Computed values

α-Al2O3 (R-3c), C on Al's site next to Zr on Al's site, charge +1, spin 1/2, about C3 symmetry, nucleus: Al with 6 O at 1.82 to 2.14 Å, 3.19 Å from the atom with the most spin, mean of 3 alike; r2SCAN on HSE06 geometries (remark: this charge is never the stable one; the isotropic part lacks core polarization); ²⁷Al Fermi contact coupling A_iso 12.7 MHz; ²⁷Al dipolar hyperfine coupling b (A∥ = a_iso + 2b) 1.36 MHz
wurtzite AlN (P63mc), C-on-N substitution neighboring an O-on-N substitution, charge -1, spin 1/2, about Cs symmetry, nucleus: Al with 3 N at 1.90 to 1.95 Å and 1 O at 2.02 Å, with the most spin, mean of 2 alike; PBEsol on HSE06 geometries (remark: this charge is never the stable one; the isotropic part lacks core polarization); ²⁷Al Fermi contact coupling A_iso 204 MHz; ²⁷Al dipolar hyperfine coupling b (A∥ = a_iso + 2b) 14.5 MHz
cubic Y2O3 (Ia-3), Al-on-Y substitution neighboring an Al-on-Y substitution, charge -1, spin 1/2, on the Y site with 6 O at a mean 2.28 Å and the Y site with 6 O at a mean 2.28 Å, about C1 symmetry, nucleus: Al with 4 O at 1.81 to 1.89 Å, part of the defect, 6.27 Å from the atom with the most spin; HSE06 (remark: the isotropic part lacks core polarization); ²⁷Al Fermi contact coupling A_iso 0.39 MHz; ²⁷Al dipolar hyperfine coupling b (A∥ = a_iso + 2b) 0.05 MHz
rutile GeO2 (P42/mnm), Al-on-Ge substitution neighboring a Si-on-Ge substitution, charge 0, spin 1/2, about Cs symmetry, nucleus: Al with 6 O at 1.84 to 2.01 Å, part of the defect, 2.01 Å from the atom with the most spin; HSE06 (remark: the isotropic part lacks core polarization); ²⁷Al Fermi contact coupling A_iso -12.6 MHz; ²⁷Al dipolar hyperfine coupling b (A∥ = a_iso + 2b) 0.90 MHz